First-principles data

PET-OMat-S (machine-learned potential) predicts that 2H-AlCuO₂ [P6₃/mmc] has a mean κ_lat (T = 300 K) of 45.49 W m⁻¹ K⁻¹, a κ_L (⊥ c, 300 K) of 44.42 W m⁻¹ K⁻¹, a κ_L,c(300 K) of 47.64 W m⁻¹ K⁻¹ and a lattice thermal conductivity (κ_xx + κ_yy + κ_zz)/3 at room temperature with one isotope per element of 46.05 W m⁻¹ K⁻¹. As measured, AlCuO2 (delafossite, R-3m) has a thermal conductivity of 3.5 W/(m K) (298 K, bulk material).